Calculated properties

We ran HSE06 on Pb3 S4 Se2 Sn3 [C2/m, #12] and found that its computed electronic band gap is 0.00 eV.
We ran PBEsol on a free-standing 2D crystal of indium monoselenide and found that its computed electronic band gap is 1.64 eV.
We ran GAM on Au1 Cu4 Sr1 [P-6m2, #187] and found that its computed electronic band gap is 0.00 eV.
When Mn3FeCo2Ni6 [Pmm2] (-2% biaxial strain in the (001) plane) is calculated with PBEsol, the computed electronic band gap is 0.00 eV.
When In2 P1 Sb1 [P3m1, #156] is calculated with r2SCAN, the computed electronic band gap is 0.00 eV.
When C2 Si1 Ti3 V1 [Cmcm, #63] (constrained to the HfTi3SiC2 lattice) is calculated with HSE06, the computed electronic band gap is 0.00 eV.
When C1 N3 Ti2 V2 [Cmmm, #65] (uniaxially strained by +1.2% along [001]) is calculated with AM05, the computed electronic band gap is 0.00 eV.
We ran HSE03 on Hf4 S9 Se1 Sn1 [P3m1, #156] and found that its computed electronic band gap is 1.04 eV.